Cu$_3$Mo$_{13}$ in Amm2 by rev-vdW-DF2 → D(E) averaged from about 0.4 eV below to about 0.4 eV above E$_F$ 0.826 states/eV per atom
URe2 in Cmcm by TASK → D(E) averaged from about 0.4 eV below to about 0.4 eV above E$_F$ 1.366 states/eV per atom
VPt$_4$S$_6$Se$_4$ in P3m1 by r2SCAN+rVV10 → D(E) averaged from about 0.4 eV below to about 0.4 eV above E$_F$ 0.254 states/eV per atom, spin polarization near the Fermi level 55.96 %, maximum spin magnetic moment on a single atom 1.544 μ_B
CaV4O10 in Pmm2, spins ferromagnetic by DFT-r2SCAN → D(E) averaged from about 0.4 eV below to about 0.4 eV above E$_F$ 0.194 states/eV per atom, spin polarization near the Fermi level 98.23 %, maximum spin magnetic moment on a single atom 0.796 μ_B
TaTiIr10 in Pmmm by MS-B86bl → D(E) averaged from about 0.4 eV below to about 0.4 eV above E$_F$ 0.746 states/eV per atom
TiCo$_2$Ge in P4/mmm by DFT-PBEsol → D(E) averaged from about 0.4 eV below to about 0.4 eV above E$_F$ 0.925 states/eV per atom, total-energy difference E − E(ordered Fm-3m) 171.4 meV atom⁻¹
ScTiHf$_2$Pd$_{12}$ in I4/mmm, under uniaxial strain of -1% in the [100] direction by WC → D(E) averaged from about 0.4 eV below to about 0.4 eV above E$_F$ 0.162 states/eV per atom
SnMoSeTe$_3$ in P-6m2 by LAK → D(E) averaged from about 0.4 eV below to about 0.4 eV above E$_F$ 0.286 states/eV per atom
InAs$_4$Al$_2$N$_7$ in R3m, at the lattice parameters of InGa$_4$Al$_2$N$_7$ by MS1 → D(E) averaged from about 0.4 eV below to about 0.4 eV above E$_F$ 0.260 states/eV per atom
Ir2Pt5Ge3Si5 in R3m, on the lattice of Co2Pt5Ge3Si5 by DFT-r2SCAN → D(E) averaged from about 0.4 eV below to about 0.4 eV above E$_F$ 0.448 states/eV per atom
Pb$_2$CdSnTe$_4$ in P4mm, 29% unlike-species pairs, P4mm ordering by DFT-PBEsol (remark: doubtful) → D(E) averaged from about 0.4 eV below to about 0.4 eV above E$_F$ 0.209 states/eV per atom
AgSb$_2$F$_{12}$ (silver(II) hexafluoroantimonate) in P-1, +1.6% (001) biaxial strain by HSE06+D3(BJ) (remark: doubtful: the average over energy may be far from the value at the Fermi level itself, and can even change the other way) → D(E) averaged from about 0.4 eV below to about 0.4 eV above E$_F$ 0.170 states/eV per atom
Cd3N2 in C2/m, on the lattice of Ca3N2 by DFT-r2SCAN → D(E) averaged from about 0.4 eV below to about 0.4 eV above E$_F$ 0.206 states/eV per atom
Cu$_2$CrSe$_4$ in C2 by rev-vdW-DF2 → D(E) averaged from about 0.4 eV below to about 0.4 eV above E$_F$ 0.458 states/eV per atom, spin polarization near the Fermi level 12.69 %, maximum spin magnetic moment on a single atom 0.199 μ_B, total-energy difference E − E(ordered I-42m) 62.38 meV atom⁻¹
Sr$_3$Ag$_2$Zn$_2$Sb$_4$ in P-3m1 by optPBE-vdW → D(E) averaged from about 0.4 eV below to about 0.4 eV above E$_F$ 0.100 states/eV per atom
Nb$_2$CrFe$_3$ in P6$_3$/mmc, under uniaxial strain of +2.4% in the [0001] direction by DFT-r2SCAN (remark: doubtful) → D(E) averaged from about 0.4 eV below to about 0.4 eV above E$_F$ 0.969 states/eV per atom, spin polarization near the Fermi level -0.32 %, maximum spin magnetic moment on a single atom 2.502 μ_B, strain energy 5.794 meV atom⁻¹, longitudinal stress in uniaxial tension (+) or compression (−) 5.464 GPa